First-principles data

gas-phase reaction CoCp(cod) → CoCp + cod, cod: 1,5-cyclooctadiene by ωB97M-V//PBE0-D3(BJ) (remark: not checked against measurements; unsure, as CCSD(T) disagrees) => BDE at 298 K 228.4 kJ/mol, reaction Gibbs energy, ΔrG, at T = 298 K and p = 1 bar 167 kJ/mol, reaction Gibbs energy, ΔrG, at T = 500 K and p = 1 bar 125 kJ/mol, reaction Gibbs energy, ΔrG, at T = 700 K and p = 1 bar 84 kJ/mol
gas-phase reaction RuCpMe(CO)2 → RuCp(CO)2 + Me by PBE0-D3(BJ) (remark: not checked against measurements) => BDE at 298 K 225.6 kJ/mol, reaction entropy at a temperature of 298 K and a pressure of 1 bar 165 J/(mol K)
gas-phase reaction PH2(hmds) → PH2 + hmds, hmds: bis(trimethylsilyl)amido by ωB97M(2)//PBE0-D3(BJ) (remark: not checked against measurements) => BDE at 298 K 342.4 kJ/mol
gas-phase reaction SiMe2Cl2 → SiMeCl2 + Me by ωB97M-V//PBE0-D3(BJ) => BDE at 298 K 398.7 kJ/mol, reaction Gibbs energy, ΔrG, at T = 298 K and p = 1 bar 348 kJ/mol, reaction Gibbs energy, ΔrG, at T = 500 K and p = 1 bar 313 kJ/mol, reaction Gibbs energy, ΔrG, at T = 700 K and p = 1 bar 279 kJ/mol
gas-phase reaction AlH(NMe2)2 → AlH(NMe2) + NMe2 by r2SCAN-D4//PBE0-D3(BJ) (remark: not checked against measurements) => BDE at 298 K 350.2 kJ/mol
gas-phase reaction Ag(hfac)(PMe3) → Ag(hfac) + PMe3, hfac: hexafluoroacetylacetonato by ωB97M(2)//PBE0-D3(BJ) (remark: not checked against measurements) => BDE at 298 K 171.4 kJ/mol
gas-phase reaction ZnMe(acac) → ZnMe + acac, acac: acetylacetonato by PBE0-D3(BJ) (remark: not checked against measurements) => BDE at 298 K 396.5 kJ/mol, reaction entropy at a temperature of 298 K and a pressure of 1 bar 176 J/(mol K)
gas-phase reaction TaF5(NH2Me) → TaF5 + MeNH2 by PBE0-D3(BJ) (remark: not checked against measurements) => BDE at 298 K 135.7 kJ/mol, reaction entropy at a temperature of 298 K and a pressure of 1 bar 153 J/(mol K)